Calculated properties

Within r2SCAN meta-GGA, In2GeTe (I-42d) is found to have a formation energy per atom of -0.25 eV per atom. Cs2SrCdCl6 (Fm-3m) ((110) biaxial strain, ε = +0.8%) was studied in r²SCAN+D4, where its strain energy equals 0.600 meV per atom and its average in-plane stress (tensile positive) equals 0.371 GPa. Within r2SCAN meta-GGA, HfWTi2C4 (Pmmm) is found to have a DOS near EF (about ±0.2 eV) of 0.317 states/eV per atom. MgCr2SnO6 (R3) (in the unit cell of MnCr2SnO6) was studied in GGA-PBEsol (remark: without LO-TO splitting), where its highest Γ-point phonon frequency equals 598 cm⁻¹.